Computed values

crystal; symmetry; functional; result; expt.
K9HC13O(OH)8; No. 2; r2SCAN+rVV10; net magnetic moment μ 0.00 μB per atom; -
Hf4TiC5; No. 87; r²SCAN; net magnetic moment μ 0.00 μB per atom; -
manganese dioxide; No. 61; r²SCAN; E_f -1.97 eV/atom; MnO2 (phase not stated): formation enthalpy = -124.5 kcal/mol, or -1.8 eV/atom (298 K, crystalline)
La2Pa2TiN5; No. 71; r²SCAN; "mass per unit volume 9.14 g/cm³; E_compound − E_competing phases 190 meV per atom; cohesive energy Ec 6.53 eV/atom; total DOS at the Fermi energy 0.62 per eV per atom"; -
Zr4MoC4N(21-30) slab; No. 194; r²SCAN; WF 3.08 eV; -
thallium metavanadate; No. 11; r2SCAN+rVV10; E_f -2.11 eV/atom; -
CdZn2Sn3N6; Pna21; r2SCAN+rVV10; calculated E_gap 0.35 eV; -
HfPt5Al2; No. 139; r²SCAN; average volume per atom 15.2 Å³ per atom; -
Y3Ni11(100) slab; No. 225; r²SCAN; surface energy σ 1.65 J/m²; -
NiPt4Sb4; P63/mmc; r²SCAN; E_f -0.29 eV/atom; -
Ti4Cu2O; Fd-3m; r²SCAN; "shear modulus G 88 GPa; Young modulus 224 GPa"; -
KNa11Rh6F36; No. 143; r2SCANh; E_f -2.40 eV/atom; -
In2Ti4N3; No. 164; r²SCAN; calculated E_gap 0.00 eV; -
K3AuO2; No. 92; r²SCAN; average volume per atom 21.3 Å³ per atom; -
Co4Ge3Sb6Se3; No. 148; r2SCAN+rVV10; net magnetic moment μ 0.00 μB per atom; -
KCu3O4(001) slab; No. 123; r2SCAN+U; surface energy σ 0.29 J/m²; -
Ba3PdRu2O9; P63/mmc; HSE; calculated E_gap 2.13 eV; -
Co5Ir2Pd8; P-1; r²SCAN; "maximum local moment m_max 2.27 μ_B; spontaneous magnetization 0.83 T; magnitude of the spin polarisation of the Fermi-level density of states 44 %; min(E_non-FM) − EFM 20 meV per magnetic atom"; -
Pd7Te; No. 225; r²SCAN; "mass per unit volume 11.56 g/cm³; E_compound − E_competing phases 40 meV per atom; cohesive energy Ec 3.99 eV/atom; total DOS at the Fermi energy 1.29 per eV per atom"; -
NaGdPd14S16(12-1) slab; No. 5; r²SCAN; surface energy σ 0.86 J/m²; -
NaMgZnAlTe4; Pc; r²SCAN; E_f -0.79 eV/atom; -
Nb5IrB4; Pmmn; r²SCAN; average volume per atom 12.4 Å³ per atom; -
GdTiNbO6; P21/c; HSE; E_f -3.23 eV/atom; -
copper peroxide; No. 61; HSE; calculated E_gap 2.85 eV; -